DFT results

SnGe4STe4 (R3m), +1% uniaxial strain along [11-20] by rev-vdW-DF2 => a-axis length 4.194 Å, lattice parameter c 53.27 Å, volumetric mass density 5.807 g/cm³, nearest-neighbor distance averaged over all atoms 2.820 Å, minimum first-shell distance around Te 2.838 Å, maximum first-shell bond length around tellurium 3.222 Å
Ni2AuIn3 (Cmmm), +1% uniaxial strain along [010] by GGA-PBE => maximum first-shell bond length around gold 2.877 Å, mean ε_trans -0.306 %
In2SbP (P4mm) by PBE+D3(BJ) => volumetric mass density 6.433 g/cm³, nearest-neighbor distance averaged over all atoms 2.792 Å, a-axis length 4.646 Å, lattice parameter c 4.573 Å, average nearest-neighbor distance at the 4-coordinate P site 2.734 Å
AgBiS2 (R-3m), +2.4% uniaxial strain along [11-20] by CHGNet 0.3.0+D3(BJ) (machine-learned potential) (remark: without LO-TO splitting) => maximum zone-center phonon frequency (no LO-TO splitting) 191 1/cm
MoCo9 (P-6m2) by GGA-PBEsol => magnetization M 1.33 μB per atom
Nb7NiSi8 (Pm) by rSCAN => N(E) within ~0.4 eV of EF 0.439 states/eV per atom
In2AsSb (P-4m2) by GGA-PBEsol => mean atomic volume 31.4 Å^3/atom
ZnS (P3m1) by RPBE => effective mass of electrons 0.19 mₑ [experimental value: ZnS (phase not stated): electron mass = 0.28 m_e (300 K)]
Cu2GeO4 (I-42m) by PBEsol+U => mean atomic volume 11.4 Å^3/atom
PbSnSeTe (P4/mmm) by GGA-PBE => mean atomic volume 31.7 Å^3/atom
GeSc2Te4 (R-3m) by DFT-LDA => N(E) within ~0.2 eV of EF 0.934 states/eV per atom
BaRh2 (Fd-3m) by MACE-MPA-0 (machine-learned potential) => mean atomic volume 20.8 Å^3/atom
Sc3In2N5 (C2/m), -2.25% uniaxial strain along [001], other dimensions held by GGA-PBE => energy difference ΔE with respect to the unstrained lattice 7.517 meV atom⁻¹, uniaxial stress (tension positive) -8.583 GPa
ZrSn3C4 (P-43m), +0.5% uniaxial strain along [001] by HSE06@PBE => calculated direct band gap 3.059 eV
CaNi4PbSi2 (P-6m2) by SevenNet-0 (machine-learned potential) => bulk elastic modulus 78 GPa
CrMoN2 (Pmm2) by MACE-MPA-0 (machine-learned potential) (remark: without LO-TO splitting) => maximum zone-center phonon frequency (no LO-TO splitting) 536 1/cm